DFT results

| Formula | Case | Method | Remark | Electric quadrupole coupling constant C_Q of the O-17 nucleus [MHz] | Electric field gradient asymmetry parameter |
|---|---|---|---|---|---|
| amorphous In-Ga-Zn-O (In:Ga:Zn = 2:1:1) | O atom (bonded to 2 In and 2 Zn; 3.89 Å from the defect) at interstitial H (charge +1; as a hydroxyl; nearest metals Zn at 2.5 Å, Ga at 2.5 Å, In at 2.6 Å, Ga at 2.7 Å and In at 2.8 Å) | r²SCAN | such values missed their lab check; a learned potential made the glass | 2.08 | 0.84 |